DFT results

## ReK2Br2Cl4 (I4/mmm)
r²SCAN+rVV10 results
calculated density: 3.83 g/cm^3
energy above the convex hull of competing phases: 5 meV atom⁻¹
cohesive energy (E_coh): 3.48 eV per atom

## Ge2SiO6 (Cmc21)
r²SCAN+rVV10 results
formation energy from the elements: -2.2 eV per atom

## ZnOsZrLu (P4/nmm)
DFT (r2SCAN) results
shear modulus: 52 GPa
Young's modulus: 138 GPa

## Al3KCs2F12 (R-3m)
DFT (r2SCAN) results
volume: 15 Å³ per atom

## ScPt2CoO6 (Imma)
r²SCAN+U results
calculated density: 9.13 g/cm^3
energy above the convex hull of competing phases: 86 meV atom⁻¹

## CrK3S4 (Fmm2)
DFT (r2SCAN) results
highest magnetic moment on any atom: 1.11 μ_B
Js: 0.05 T
magnitude of the spin polarization at the Fermi level: 100 %
magnetic energy difference ΔE = E_other − EFM (lowest-energy other order): 9 meV per magnetic atom

## BeLiAs (P4/nmm)
diffusion Monte Carlo on cohesion (with LDA's fixed nodes, against r²SCAN) results
cohesive energy correction ΔE_coh from diffusion quantum Monte Carlo: -0.16 eV per atom

## MnCuRbF6 (C2/c)
r²SCAN+rVV10 results
volume: 15 Å³ per atom

## Ni3Hf2Si4 (Cmce)
DFT (r2SCAN) results
calculated density: 8.98 g/cm^3
cohesive energy (E_coh): 5.80 eV per atom
density of states at the Fermi level: 0.333 per eV per atom

## Na3Sc3Zr2Se10 (C2/m)
r²SCAN+rVV10 results
calculated density: 4.37 g/cm^3
energy above the convex hull of competing phases: 26 meV atom⁻¹
cohesive energy (E_coh): 4.79 eV per atom

## InCuBaSeS2 (Cmcm)
r²SCAN+rVV10 results
volume: 23 Å³ per atom

## Li4MnO3 (Imm2)
DFT (r2SCAN) results
theoretical minimum direct energy gap: 2.54 eV

## Al2Cs2Sb2O7 (P-3m1)
DFT (r2SCAN) results
volume: 20 Å³ per atom

## Al4U (Imma)
DFT (r2SCAN) results
volume: 19 Å³ per atom

## YLuN2 (P4/mmm)
r²SCAN+rVV10 results
volume: 14 Å³ per atom

## LiNa2Sb (P4/nmm)
r²SCAN+rVV10 results
volume: 23 Å³ per atom